Computed values

With r2SCAN-D4//ωB97X-D3(BJ), we obtain for the gas-phase dissociation SiCl2(NEt2) → SiCl2 + NEt2 (remark: not checked against measurements) a dissociation energy at 0 K of 2.30 eV. Calculations on gas-phase AlCl2(AsH3) fragmentation yielding AlCl2 and AsH3 with CCSD(T)//ωB97X-D3(BJ) (remark: not checked against measurements) yield a dissociation energy at 0 K of 0.38 eV.